Calculated properties

Q: What does vdW-DF3-opt1 give for Si4GeSn3 (Pmm2)?
A: The density of electronic states g(E) within roughly 0.4 eV on either side of the Fermi level is 0.085 states/eV per atom.

Task: estimate the r2SCAN meta-GGA result for a neutral vacancy on the platinum sublattice (V_{Pt}) in MgPt2Ga (P63/mmc) (32-atom cell).
Answer: density of electronic states g(E) within roughly 0.4 eV on either side of the Fermi level 0.354 states/eV per atom

Task: estimate the r2SCAN meta-GGA result for a nitrogen dopant on a sulfur site (N_{S}) in ZrS (P4/nmm) (1 in 16).
Answer: density of electronic states g(E) within roughly 0.4 eV on either side of the Fermi level 0.490 states/eV per atom

Task: estimate the TM result for P substituting for S in V2CS (R-3m) (1 in 7).
Answer: density of electronic states g(E) within roughly 0.4 eV on either side of the Fermi level 0.655 states/eV per atom